Compound	Space group	Functional	Result
Ti2TaMn3	P4/mmm, tetragonal	r²SCAN	d ln μ/d ln V of the magnetic moment μ 2.33
V4CrMn	P4/mmm	r²SCAN	d ln μ/d ln V of the magnetic moment μ 36.3; bulk modulus (K) 94.6 GPa
Cr2MnGeN	I4/mcm, tetragonal	r²SCAN	d ln μ/d ln V of the magnetic moment μ 2.03
Ag2MnSbS4	Pmn21, orthorhombic	r²SCAN	d ln μ/d ln V of the magnetic moment μ 0.79